Computed values

Crystal & Case & Method & Remark & log10 of the site-normalized net reaction rate in s⁻¹ at 150 °C, with competing channels neglected & log10 of the site-normalized net reaction rate in s⁻¹ at 250 °C, with competing channels neglected & log10 of the site-normalized net reaction rate in s⁻¹ at 350 °C, with competing channels neglected \\
\hline
Mo (110), bare & reaction Mo(C6H6)2 → C12H11Mo* + H* (by C-H scission) at a full inhibitor layer of (dimethylamino)trimethylsilane (bound by SiMe3(NMe2) → SiC5H14N* + ½ H2; 2.0 per nm²), 1.54 nm² cell, gas at 10 Pa & transition-state theory on optB88-vdW//r2SCAN+rVV10 & not checked against measurements; a structure isn't fully relaxed; an unconfirmed saddle; assumes that the H is carried off; the inhibitors move aside, over an unknown barrier; with estimated vibrations & -4.3 & -3.6 & -3.1 \\
Cu (111), bare & reaction Hf(NMe2)4 → Hf(NMe2)3* + NMe2* (Hf(NMe2)4 = tetrakis(dimethylamido)hafnium) at a full inhibitor layer of methanethiol (bound by MeSH → CH3S* + ½ H2; 6.1 per nm²), less one molecule per cell,, 1.48 nm² cell, gas at 10 Pa & transition-state theory on rev-vdW-DF2//r2SCAN+rVV10 & not checked against measurements; the inhibitors move aside, over an unknown barrier; the product can fall back, so it assumes a further step that takes 1 s; with estimated vibrations & -20.8 & -20.3 & -20.0 \\